First-principles data

La2TeI4 (P21/m) | r2SCAN+D4 (remark: the crystal is unstable) | energy change ΔE on giving off solid I 1.63 eV atom⁻¹